First-principles data

We ran DFT-r2SCAN on an aluminum substitutional adjacent to interstitial carbon in Si (charge -1, Cs symmetry, local vibrational mode: the 3rd highest of 3, mostly of atoms other than the defect's C) and found that its kinetic energy fraction of the mode localized on a Si neighbor at 1.80 Å from the defect C is 0.36, its kinetic energy fraction of the mode localized on a Si neighbor at 1.78 Å from the defect C is 0.30 and its kinetic energy fraction of the mode localized on a Si neighbor at 1.75 Å from the defect C is 0.17.